Simulation summary

Crystal; Space group; Method; Remark; Result
CrCuB; Cmcm; r2SCAN meta-GGA; -; "density 7.24 g/cc; E_hull (compound itself excluded from the hull) 132 meV per atom; cohesive energy 4.67 eV atom⁻¹; density of states at the Fermi level 0.30 per eV per atom"
ordered Mg0.5Hg0.5PS3; #146; HSE06 hybrid DFT; -; calculated band-gap energy 2.64 eV
Fe3Sn2Ge; P6/mmm; r2SCAN meta-GGA; -; heat of formation 0.07 eV atom⁻¹
K4Po3; P63mc; r2SCAN+rVV10; -; atomic volume 45.5 Å³/atom
Rb2AgScCl6 (rubidium silver scandium chloride); #225; r2SCAN+rVV10 with independent particles and HSE06's gap, at 589 nm; -; "optical birefringence at λ = 589 nm (provided ħω is below the direct bandgap) 0.000; refractive index at 589 nm (for photon energies below the direct gap) 1.80"
B2CPd2Th; #139; PBEsol with the coupling to phonons; -; electronic heat capacity coefficient γel 16.33 mJ/(mol K²)
alpha-CsPbI3; Pm-3m; DD-r2SCANH with spin-orbit coupling; -; calculated band-gap energy 0.90 eV
K3NbS4 (potassium niobium sulfide); #217; an independent-particle absorption spectrum (r2SCAN+D3, shifted to HSE06's gap); on HSE06's gap; νd 9.8